Simulation summary

An O atom (bonded to 4 In; 3.72 Å from the defect) at an O vacancy (charge +2; the missing O was bonded to 3 In; nearest metals In at 2.3 Å, In at 2.7 Å, In at 2.8 Å, Zn at 2.9 Å and Zn at 3.0 Å) in amorphous In-Zn oxide (In:Zn = 2:1) was studied in LAK on r2SCAN geometries (remark: such values missed their lab check; a learned potential made the glass; includes a lasting rearrangement of the glass), where its ¹⁷O QCC (C_Q) equals 2.27 MHz. An O atom (neighbours Ga at 1.83 Å (which has 4 O), Ga at 1.92 Å (5 O), In at 2.14 Å (5 O); 2.6 Å from the defect) at an O vacancy holding one H (charge +1; as H on metal; the missing O was bonded to 1 In and 2 Ga; nearest metals Ga at 2.0 Å, In at 2.1 Å, Ga at 3.0 Å, Ga at 3.1 Å and Ga at 3.6 Å) in amorphous oxide of In and Ga in the atomic ratio 1:5 was studied in DFT-r2SCAN (remark: such values missed their lab check; a learned potential made the glass), where its ¹⁷O QCC (C_Q) equals 6.61 MHz and its quadrupolar asymmetry equals 0.41. Within HSE06 on r2SCAN geometries, an O atom (bonded to 1 In and 3 Ga; to 1 In and 2 Ga without the defect; 3.62 Å from the defect) at interstitial H (charge -1; as a hydroxyl; nearest metals Zn at 2.5 Å, In at 2.6 Å, In at 2.7 Å, In at 2.7 Å and In at 2.7 Å) in amorphous InGaZnO4 (cooled at 3 K/ps) (remark: such values missed their lab check; a learned potential made the glass; metals trap two of the electrons, and in HSE06 such forms are almost never as stable as charge +1; includes a lasting rearrangement of the glass) is found to have a ¹⁷O QCC (C_Q) of 2.23 MHz. An O atom (bonded to 3 In; 2.98 Å from the defect) at an O vacancy holding two H (charge +2; as one H on metal and a hydroxyl; the missing O was bonded to 2 In and 2 Ga; nearest metals Ga at 1.9 Å, Ga at 2.4 Å, In at 2.5 Å, In at 3.0 Å and In at 3.4 Å) in amorphous oxide with a metal composition of In:Ga:Zn = 2:3:1 was studied in HSE06 on r2SCAN geometries (remark: such values missed their lab check; a learned potential made the glass), where its ¹⁷O QCC (C_Q) equals 6.57 MHz. An O atom (neighbours Ga at 1.81 Å (which has 4 O), Ga at 1.82 Å (4 O); 3.42 Å from the defect) at an O vacancy with one H 2.1 Å away (charge -1; as H on metal; the missing O was bonded to 1 In, 1 Ga and 1 Zn; the metals nearest to the vacant site are Zn at 1.5 Å, Ga at 1.6 Å, In at 2.4 Å, Ga at 3.1 Å and Zn at 3.3 Å) in amorphous In-Ga-Zn oxide (In:Ga:Zn = 1:3:2) was studied in DFT-r2SCAN (remark: such values missed their lab check; a learned potential made the glass; the structure isn't a minimum in HSE06; metals trap two of the electrons, and in HSE06 such forms are almost never as stable as charge +1), where its ¹⁷O QCC (C_Q) equals 4.86 MHz and its quadrupolar asymmetry equals 0.82. Within LAK on r2SCAN geometries, an O atom (neighbours Ga at 1.84 Å (which has 5 O), Ga at 1.86 Å (4 O), Ga at 1.96 Å (3 O); 2.85 Å from the defect) at an O vacancy (charge 0; the missing O was bonded to 3 Ga; nearest metals Ga at 1.5 Å, Ga at 1.9 Å, Ga at 2.2 Å, Ga at 3.1 Å and Zn at 3.4 Å) in amorphous Ga-Zn oxide (Ga:Zn = 2:1) (remark: such values missed their lab check; a learned potential made the glass; includes a lasting rearrangement of the glass) is found to have a ¹⁷O QCC (C_Q) of 5.76 MHz and a quadrupolar asymmetry of 0.14. Within LAK on r2SCAN geometries, an O atom (bonded to 3 Ga at 1.90 to 1.92 Å) in amorphous oxide with a metal composition of In:Ga:Zn = 1:4:1 (pristine, quenched model 6) (remark: such values missed their lab check; a learned potential made the glass) is found to have a ¹⁷O QCC (C_Q) of 5.70 MHz. An O atom (bonded to 3 Zn; 3.90 Å from the defect) at interstitial H (charge +1; as a hydroxyl; nearest metals Zn at 2.4 Å, Zn at 2.4 Å, Zn at 2.6 Å, Ga at 2.8 Å and Zn at 2.8 Å) in amorphous In-Ga-Zn oxide (In:Ga:Zn = 1:3:6) was studied in DFT-r2SCAN (remark: such values missed their lab check; a learned potential made the glass; includes a lasting rearrangement of the glass), where its ¹⁷O QCC (C_Q) equals 3.65 MHz and its quadrupolar asymmetry equals 0.07. An O atom (bonded to 2 In and 1 Ga; 2.90 Å from the defect) at an O vacancy (charge 0; the missing O was bonded to 2 In and 2 Ga; nearest metals In at 2.0 Å, Ga at 2.0 Å, Ga at 2.4 Å, In at 2.9 Å and In at 3.4 Å) in amorphous oxide of In and Ga in the atomic ratio 1:1 was studied in HSE06 on r2SCAN geometries (remark: such values missed their lab check; a learned potential made the glass; the sign means little, as η is near 1), where its ¹⁷O QCC (C_Q) equals 5.38 MHz. An O atom (bonded to 1 In and 3 Zn; 2.88 Å from the defect) at interstitial H (charge -1; as a hydroxyl; nearest metals Zn at 2.5 Å, Zn at 2.6 Å, Zn at 2.6 Å, Ga at 2.7 Å and In at 2.7 Å) in amorphous In-Ga-Zn oxide (In:Ga:Zn = 2:1:3) was studied in DFT-r2SCAN (remark: such values missed their lab check; a learned potential made the glass; it may ionize in a larger cell; metals trap two of the electrons, and in HSE06 such forms are almost never as stable as charge +1), where its ¹⁷O QCC (C_Q) equals -1.96 MHz and its quadrupolar asymmetry equals 0.32. An O atom (bonded to 3 In and 1 Ga; 2.41 Å from the defect) at an O vacancy holding one H (charge +1; as H on metal; the missing O was bonded to 3 In and 1 Ga; nearest metals Ga at 1.9 Å, In at 2.1 Å, In at 2.3 Å, In at 2.7 Å and In at 3.6 Å) in amorphous oxide of In and Ga in the atomic ratio 1:2 was studied in LAK on r2SCAN geometries (remark: such values missed their lab check; a learned potential made the glass), where its ¹⁷O QCC (C_Q) equals -1.60 MHz. An O atom (bonded to 2 In and 2 Zn; to 3 In and 2 Zn without the defect; 3.05 Å from the defect) at an O vacancy (charge +2; the missing O was bonded to 3 In and 1 Zn; nearest metals In at 2.3 Å, In at 2.3 Å, Zn at 2.5 Å, In at 2.5 Å and Ga at 3.4 Å) in amorphous oxide with a metal composition of In:Ga:Zn = 3:2:1 was studied in DFT-r2SCAN (remark: such values missed their lab check; a learned potential made the glass; includes a lasting rearrangement of the glass), where its ¹⁷O QCC (C_Q) equals -3.79 MHz and its quadrupolar asymmetry equals 0.65.